formula & system & theory & remark & XPS chemical shift of Cu 2p3/2 from the substrate component [eV] \\
\hline
clean Cu$_{2}$O(111) & surface Cu atom (bonded to 2 O; 0.9 Å below the adsorbate-free surface's top heavy atom; one of 2 alike) beside reacted trisilylamine (split into H8NSi3 (on Cu and O) and H (on Cu)), coverage 0.81 × 10¹⁴ cm⁻² & HSE06 ΔSCF on r²SCAN+rVV10 geometries & its lab check passed, but had no case like this; another termination may be more stable; the surface is metastable, as it has a lower form; other products may be lower; less sure for a transition metal in a compound & 0.26 \\